First-principles data

crystal  symmetry  case  functional  result
lithium magnesium orthosilicate (Li2MgSiO4)  Pc  -  DFT-PBEsol  ρ 2.63 g/cm3
GaBi3Te3Cl6  P31m  spin polarization neglected  r2SCAN+D4  ρ 4.82 g/cm3
SbBO3  P212121  -  r2SCAN+rVV10  ρ 4.65 g/cm3; E_compound − E_competing phases 62 meV atom⁻¹; cohesive energy E_c 5.50 eV/atom
RbPbVO4  P21/m  -  DFT (r2SCAN)  ρ 4.65 g/cm3; E_compound − E_competing phases 18 meV atom⁻¹; cohesive energy E_c 4.98 eV/atom
sodium manganese fluoride NaMnF5  C2/m  -  r2SCAN+U  ρ 3.05 g/cm3; E_compound − E_competing phases 26 meV atom⁻¹
perovskite VMnO3  -  -  DFT (r2SCAN)  ρ 5.21 g/cm3; E_compound − E_competing phases 45 meV atom⁻¹; cohesive energy E_c 5.64 eV/atom; D(E_F) 0.26 per eV per atom
Ba5O2S3  I4/mmm  -  r2SCAN+rVV10  ρ 4.34 g/cm3; E_compound − E_competing phases 178 meV atom⁻¹; cohesive energy E_c 5.03 eV/atom
Ba9Pd intermetallic  Immm  -  DFT (r2SCAN)  ρ 3.75 g/cm3; cohesive energy E_c 2.31 eV/atom; D(E_F) 0.88 per eV per atom